| Crystal | Space group | System | Functional | Vacuum work function [eV] |
|---|---|---|---|---|
| Mg4ZnGa(110) surface | #123 | t_film = 4.6 Å | DFT (PBEsol) | 3.61 |
| NiAuSnSb | P3m1 | (11-20) surface, 10.3 Å film | DFT-LDA | 4.67 |
| UTcC2(001) surface | #62 | t_film = 11.0 Å | HSEsol | 4.89 |
| Fe2Co3 | - | (0001) thin film, approximately 8 Å thick, {111} in cubic notation, with nickel replacing the outermost cobalt | DFT-LDA | 4.75 |